DFT results

crystal & space group & system & theory & remark & result \\
\hline
kappa-alumina & - & T = 600 K & r2SCAN meta-GGA & - & lattice contribution to the thermal conductivity along a within one grain of size 100 nm 5.4 W/m·K; lattice thermal conductivity κ$_L$ of an individual 100 nm crystallite along the b axis 4.2 W/m·K; κ$_L$ along c in a single 100 nm grain 3.8 W/m·K \\
SrCaZnSbP & Cmc21 & - & r²SCAN with spin–orbit coupling & The undoped crystal's own electrons and holes change the coefficient by 10 μV/K or more up to 10¹⁸ per cm³ at 600 K and up to 10¹⁹ at 900 K, and the second set's often at heavier doping and lower temperature too. Those values hang on the gap, and on giving electrons and holes the same relaxation time. r2SCAN usually makes a gap too narrow. HSE06 gives these bands a gap of 0.61 eV & undoped Seebeck coefficient at 300 K 258 uV/K; undoped Seebeck coefficient at 600 K 143 uV/K; undoped Seebeck coefficient at 900 K 103 uV/K \\
intermetallic ZrIrBi & F$\bar{4}$3m & - & HSE06 with spin–orbit coupling & - & intrinsic thermopower at 600 K with a scattering rate proportional to the density of states -632 uV/K; intrinsic thermopower at 900 K with a scattering rate proportional to the density of states -418 uV/K \\
defect chalcopyrite mercury gallium selenide & - & T = 300 K & r²SCAN+rVV10 & - & phonon frequency at which cumulative κ$_{lat}$ reaches 50% of the total 22 cm-1; phonon frequency at which cumulative κ$_{lat}$ reaches 90% of the total 69 cm-1 \\